AgK5As2 (space group R-3m) by r2SCAN => C33 49.55 GPa, C44 3.97 GPa, Voigt-Reuss-Hill Poisson ratio ν_VRH 0.319, longitudinal wave speed c_L in a polycrystal 3.249 km s⁻¹, transverse sound velocity v_t of the polycrystalline aggregate 1.675 km s⁻¹, Θ_D (elastic) 175.4 K
InZr2C MAX phase by r2SCAN => C33 233.3 GPa, C44 80.27 GPa, Voigt-Reuss-Hill Poisson ratio ν_VRH 0.211, longitudinal wave speed c_L in a polycrystal 5.948 km s⁻¹, transverse sound velocity v_t of the polycrystalline aggregate 3.598 km s⁻¹, Θ_D (elastic) 448.4 K